Calculated properties

We ran r2SCAN on a tetragonal BeCu2SiS4(101) slab (space group I-42m) (terminated by half a layer of Be over S, from the bulk band edges) and found that its electron affinity is 3.84 eV.